DFT results

SnCdPAs (R3m), (11-20) surface, slab thickness = 4.2 Å / GGA-PBEsol / surface energy per unit area 0.46 J/m²